DFT results

[r2SCAN+D3(BJ)-ATM] Mg2BeO3 (Cc): conduction-band effective mass = 0.40 m_0
[vdW-DF2] RbMg4Sb3 (P4/mmm): conduction-band effective mass = 0.27 m_0
[optB88-vdW] LiVSe3 (Cm): conduction-band effective mass = 1.63 m_0
[PBEsol] Ba2NiPdO6 (P-3m1): conduction-band effective mass = 2.53 m_0
[PBEsol] CsLiCdS2 (P3m1): conduction-band effective mass = 0.21 m_0
[PBEsol] Mg5SSe4 (Immm) (remark: doubtful): conduction-band effective mass = 0.29 m_0
[LDA] AgCd2GaSe2S2 (Fmm2): conduction-band effective mass = 0.07 m_0
[r2SCAN] In3P2As (Cm): conduction-band effective mass = 0.05 m_0